Calculated properties

An O atom (bonded to 2 In and 1 Zn; 3.59 Å from the defect) at an O vacancy holding one H (charge +1; as H on metal; the missing O was bonded to 2 Ga and 1 Zn; nearest metals Zn at 2.0 Å, Ga at 2.5 Å, Ga at 3.3 Å, In at 3.6 Å and In at 3.7 Å) in underdense amorphous InGaZnO4 of density 4.75 g/cm³ was studied in LAK on r2SCAN geometries (remark: such values missed their lab check; a learned potential made the glass; includes a lasting rearrangement of the glass), where its electric quadrupole coupling constant C_Q of the O-17 nucleus equals 5.03 MHz.